DFT results

| compound | symmetry | theory | result |
|---|---|---|---|
| Ti₃Co₂Pt | P4/mmm, #123 | DFT-r2SCAN | plasma frequency ω_p 4.02 eV; RMS Fermi velocity 3.12 ×10⁵ m/s; ρ·λ 10.5 ×10⁻¹⁶ Ω m²; lowest Drude plasma frequency 2.73 eV; ω_p,max 4.53 eV; resistivity–mean free path product along the best axis 8.42 ×10⁻¹⁶ Ω m² |
| Ca₂Ag₃AuGa₄ | P-4m2, #115 | DFT-r2SCAN | mean Bader atomic volume of calcium 14.9 Å³; mean Bader atomic volume of silver 23.8 Å³; mean Bader atomic volume of gold 26.0 Å³; mean Bader atomic volume of gallium 19.3 Å³ |
| ScAu5 | Cmmm | DFT-r2SCAN | small-sphere absorption in water over the 400–700 nm range 18 μm²/μm³; small-sphere absorption in water over the 700–1350 nm range 4.8 μm²/μm³ |
| Cs₂TiI₄F₂ | C2/m, #12 | r²SCAN+rVV10 | valence-band separation E_v1 − E_v2 0.17 eV |
| CsPbSeF | R-3m | r²SCAN+rVV10 | Cs 5p electron count per atom (filled states) 5.9; occupied Cs 5p band centre relative to the VBM -8.44 eV; Pb 6s electron count per atom (filled states) 1.9; occupied Pb 6s band centre relative to the VBM -7.30 eV; Pb 6p electron count per atom (filled states) 1.3; occupied Pb 6p band centre relative to the VBM -2.78 eV |
| CaCu2ZnGa | Imm2 | DFT-r2SCAN | Cu 3d electron count per atom (filled states) 9.8; barycentre of the filled part of the Cu 3d band referenced to the Fermi energy -3.09 eV; Zn 3d electron count per atom (filled states) 10; barycentre of the filled part of the Zn 3d band referenced to the Fermi energy -7.44 eV; Ga 4s electron count per atom (filled states) 1.6; barycentre of the filled part of the Ga 4s band referenced to the Fermi energy -6.47 eV |
| MnPdRhS₄ | Imma, #74 | DFT-r2SCAN | N_3d(E_F) of Mn in states/(eV·Mn atom) 0.29; N_4d(E_F) of Pd in states/(eV·Pd atom) 0.86; N_4d(E_F) of Rh in states/(eV·Rh atom) 0.55; N_3p(E_F) of S in states/(eV·S atom) 0.44 |
| C₁₀H₁₀Br₄Cl₂CuN₂ | C2/c, #15 | r²SCAN+rVV10 | EFG V_zz (N) 1.92 ×10²¹ V/m²; (V_xx − V_yy)/V_zz at the N site 0.76; N quadrupolar coupling magnitude 0.947 MHz; maximum nitrogen nuclear quadrupole resonance (NQR) frequency 0.890 MHz; EFG V_zz (Cu) -15.3 ×10²¹ V/m²; (V_xx − V_yy)/V_zz at the Cu site 0.01 |
| CsRb2HgF5 | I4/mcm | DFT-r2SCAN | volume per atom 21.3 Å^3/atom |
| Cu₂AuZn | Pmm2, #25 | DFT-r2SCAN | average imaginary part of the interband relative permittivity (800–2500 nm) 27 |
| Na₄AgTeO₆ | C2/c, #15 | DFT-r2SCAN | volume per atom 12.4 Å^3/atom |
| Ca₃Mg₂Cu₄ | C2/m, #12 | DFT-r2SCAN | R at λ = 450 nm 65 %; R at λ = 550 nm 75 %; R at λ = 633 nm 76 %; R at λ = 650 nm 76 % |
| BaCeCuSeS₂ | Cmcm, #63 | r²SCAN+rVV10 | closest Cu–S contact distance 2.32 angstrom; closest Cu–Se contact distance 2.53 angstrom; closest Ce–S contact distance 2.86 angstrom; closest Ba–S contact distance 3.21 angstrom |
| Sc₄Zn₃In | R-3m, #166 | DFT-r2SCAN | plasma frequency ω_p 3.44 eV; RMS Fermi velocity 3.33 ×10⁵ m/s; ρ·λ 15.2 ×10⁻¹⁶ Ω m²; lowest Drude plasma frequency 3.29 eV; ω_p,max 3.52 eV; resistivity–mean free path product along the best axis 14.7 ×10⁻¹⁶ Ω m² |
| ordered HfAs₀.₇₅P₀.₂₅ | P-3m1, #164 | DFT-r2SCAN | hyperbolic window width 0.00 eV; average imaginary part of the interband relative permittivity (800–2500 nm) 35 |
| Y₅Rh₄Sn | P4/mmm, #123 | DFT-r2SCAN | density of states at the Fermi energy including spin-orbit interaction 0.37 per eV per atom |